At the HSE06@PBE level, an alpha-Ga2O3(0001) slab (No. 167) (film thickness 4.5 Å) shows an ionization potential (IP) of 7.5 eV.
According to PBE+D3, the (010) surface of Ga3AlS6 (Cm) (3.7 Å film) (remark: doubtful: it includes the strain energy of another functional's geometry) has a surface energy of 0.5 J m⁻².
At the DFT-PBE level, a neutral tin-site vacancy in GeSiCSn (No. 156) (supercell size: 36 atoms) shows an electronic density of states near the Fermi level (within about 0.4 eV) of 0.203 states/eV per atom.
According to DFT-PBEsol, Ba2CaPbO (No. 123) has a cell volume per atom of 29 Å³/atom.